DFT results

| formula | symmetry | case | functional | calculated energy gap [eV] |
|---|---|---|---|---|
| L12 TiPd3 | Pm-3m | +2.4% biaxial strain in the (111) plane, other dimensions held | HSE06 | 0.0 |